Simulation summary

formula & symmetry & system & functional & remark & result & observed \\
\hline
orthorhombic Mg2Sc2Zr & Fmmm, orthorhombic & - & PBEsol & - & density of states N(E) averaged over approximately EF ± 0.4 eV 0.902 states/eV per atom & - \\
CaNi3CuB & P6/mmm & Zn substituting for Cu, 1 in 6 & r²SCAN & - & density of states N(E) averaged over approximately EF ± 0.4 eV 0.366 states/eV per atom & - \\
tetragonal Fe7Co & I4/mmm, tetragonal & substitutional Ni impurity at the Fe site (site 1 of 3), 1/28 substitution & r²SCAN & - & density of states N(E) averaged over approximately EF ± 0.4 eV 0.516 states/eV per atom; spin polarization around the Fermi energy -39.92 %; net spin magnetic moment per cell 78.25 Bohr magnetons; highest spin magnetic moment among all atomic sites 2.761 Bohr magnetons & - \\
orthorhombic Hf6TeS & I222, orthorhombic & - & PBEsol & - & density of states N(E) averaged over approximately EF ± 0.4 eV 0.737 states/eV per atom; formation energy referenced to the I-4 phases of Hf3Te and Hf3S 24.44 meV atom⁻¹ & - \\
hexagonal ZrTa4C3 & P6_3/mmc, hexagonal & substitutional Hf impurity at the Zr site, 16.7% Hf doping & PBEsol & - & density of states N(E) averaged over approximately EF ± 0.4 eV 0.500 states/eV per atom & - \\
CsCl-type NiMn & - & substitutional Zn impurity at the Mn site, 6.25% Zn doping & PBEsol & - & density of states N(E) averaged over approximately EF ± 0.4 eV 0.783 states/eV per atom; spin polarization around the Fermi energy -39.03 %; net spin magnetic moment per cell 64.34 Bohr magnetons; highest spin magnetic moment among all atomic sites 3.420 Bohr magnetons & - \\
Ni3Al2 & Fdd2 & Pd substituting for Ni (site 1 of 2), 1 in 18 & HSE12s & - & density of states N(E) averaged over approximately EF ± 0.4 eV 0.357 states/eV per atom & - \\
hexagonal SrPtGa & P-6m2, hexagonal & neutral C at an interstitial site, 24-atom host supercell & AM05 & - & density of states N(E) averaged over approximately EF ± 0.4 eV 0.623 states/eV per atom & - \\
cubic Ca3LaAu4 & Im-3m, cubic & - & WC & - & density of states N(E) averaged over approximately EF ± 0.4 eV 0.672 states/eV per atom & - \\
tetragonal Ba2Sr2Cu & P4/mmm, tetragonal & - & OFR2 & - & density of states N(E) averaged over approximately EF ± 0.4 eV 1.130 states/eV per atom & - \\
MnAl & Pm-3m & Re substituting for Mn, 1 in 16 & HSE06 & - & density of states N(E) averaged over approximately EF ± 0.4 eV 0.320 states/eV per atom; spin polarization around the Fermi energy -34.76 %; net spin magnetic moment per cell 53.88 Bohr magnetons; highest spin magnetic moment among all atomic sites 3.929 Bohr magnetons & - \\
monoclinic Sc4SbTe4 & C2/m, monoclinic & - & r²SCAN & - & density of states N(E) averaged over approximately EF ± 0.4 eV 0.376 states/eV per atom & - \\
tetragonal Nb6WRh & I4/mmm, tetragonal & substitutional Ni impurity at the Rh site, 1/4 substitution & r²SCAN & - & density of states N(E) averaged over approximately EF ± 0.4 eV 0.788 states/eV per atom & - \\
monoclinic hafnium tritelluride & P2_1/m, monoclinic & substitutional W impurity at the Hf site, 1/8 substitution & rVV10 & - & density of states N(E) averaged over approximately EF ± 0.4 eV 0.332 states/eV per atom & - \\
hexagonal pentatitanium trisilicide & - & - & HSE06 & - & density of states N(E) averaged over approximately EF ± 0.4 eV 0.415 states/eV per atom & - \\
orthorhombic ZrRhPdAu & Pmmm, orthorhombic & neutral vacant Pd site, 32-atom host supercell & HSE12s & doubtful: the average over energy may be far from the value at the Fermi level itself, and can even change the other way & density of states N(E) averaged over approximately EF ± 0.4 eV 0.302 states/eV per atom & - \\
tetragonal Sc2MoCr & P4mm, tetragonal & neutral vacant Mo site, 32-atom host supercell & HISS & - & density of states N(E) averaged over approximately EF ± 0.4 eV 0.545 states/eV per atom & - \\
orthorhombic Sr6Zn5Al & Cmmm, orthorhombic & - & HSE06 & - & density of states N(E) averaged over approximately EF ± 0.4 eV 0.581 states/eV per atom & - \\
orthorhombic Mo3ReS6Te2 & Pmm2, orthorhombic & - & LDA & - & density of states N(E) averaged over approximately EF ± 0.4 eV 0.258 states/eV per atom & - \\
Mo5WAl8 & Amm2 & - & MS-PBEl & - & density of states N(E) averaged over approximately EF ± 0.4 eV 0.676 states/eV per atom & - \\
trigonal Pt4S3Te5 & P3m1, trigonal & substitutional Se impurity at the Te site (site 2 of 5), 1/20 substitution & HSE06+D3(BJ) & - & density of states N(E) averaged over approximately EF ± 0.4 eV 0.242 states/eV per atom & - \\
MAX-phase Ti2GaN & - & substitutional Co impurity at the Ga site, 1/8 substitution & HSE06 & - & density of states N(E) averaged over approximately EF ± 0.4 eV 0.296 states/eV per atom & - \\
orthorhombic FePtPd6Ni8 & Cmmm, orthorhombic & - & SOGGA & - & density of states N(E) averaged over approximately EF ± 0.4 eV 1.331 states/eV per atom; spin polarization around the Fermi energy -52.21 %; highest spin magnetic moment among all atomic sites 3.073 Bohr magnetons & - \\
tetragonal Hf2Ti2CN3 & P4/mmm, tetragonal & neutral Hf antisite on the Ti site, 32-atom host supercell & PBEsol & - & density of states N(E) averaged over approximately EF ± 0.4 eV 0.342 states/eV per atom & - \\
CoPtNi2 & P4mm & - & r²SCAN & - & density of states N(E) averaged over approximately EF ± 0.4 eV 1.055 states/eV per atom; spin polarization around the Fermi energy -68.03 %; highest spin magnetic moment among all atomic sites 2.056 Bohr magnetons & - \\
B2 PdAl & - & substitutional Pt impurity at the Pd site, 1/16 substitution & HSE12s & - & density of states N(E) averaged over approximately EF ± 0.4 eV 0.279 states/eV per atom & - \\
bcc tantalum metal & - & - & optB88-vdW & - & density of states N(E) averaged over approximately EF ± 0.4 eV 1.390 states/eV per atom; Hill shear modulus 57.21 GPa; Hill-averaged Young's modulus 156.5 GPa; C11 260.9 GPa; C12 165.2 GPa; C44 64.43 GPa & shear modulus = 69.2 GPa (bcc), Young's modulus = 190 GPa (wire, 0.08 mm diameter), C11 = 267 GPa (bcc), C12 = 161 GPa (bcc), C44 = 82.5 GPa (single crystal) \\
trigonal SnSi5 & P3m1, trigonal & neutral vacant Sn site (site 1 of 2), 36-atom host supercell & PBEsol & - & density of states N(E) averaged over approximately EF ± 0.4 eV 0.170 states/eV per atom & - \\
orthorhombic ZrTiN & Pmmn, orthorhombic & substitutional Hf impurity at the Zr site, 12.5% Hf doping & PBEsol & - & density of states N(E) averaged over approximately EF ± 0.4 eV 0.688 states/eV per atom & - \\
TaMo2N3 & P-31m & - & GAM & - & density of states N(E) averaged over approximately EF ± 0.4 eV 0.450 states/eV per atom & - \\
triclinic NbMoS3Se & P1, triclinic & substitutional Sb impurity at the Se site, 1/6 substitution & rev-vdW-DF2 & - & density of states N(E) averaged over approximately EF ± 0.4 eV 0.444 states/eV per atom & - \\
Sc4C2SbP & P-6m2 & Sn substituting for Sb, 1 in 4 & HSE06 & - & density of states N(E) averaged over approximately EF ± 0.4 eV 0.157 states/eV per atom & - \\